{"formula": "a-In-Y-O (In:Y = 5:1) containing an H_i defect", "case": "mean over sites", "xc": "DFT-HSE06", "remark": "a learned potential made the glass; not checked against measurements; leaves out levels buried in the valence band, so may be too shallow; some of its traps are shallow in r2SCAN, and may ionise in a larger cell", "filled Kohn–Sham defect state relative to the conduction-band bottom, charge -1, hydroxyl neighbouring two trapped electrons [eV]": -0.73}
{"formula": "LiF(100)", "case": "ligand transfer F* + B(NMe2)3 → NMe2* + BF(NMe2)2, which hands NMe2 to a top Li atom (originally bonded to 5 F), 1.18 nm² cell", "xc": "ωB97M-V//r2SCAN+rVV10", "remark": "not checked against measurements", "binding energy of the reactant on the surface before reaction (negative if bound) [eV]": -0.54, "reaction energy with the surface in its lowest-energy configuration found, separated reactants to separated products [eV]": 2.26}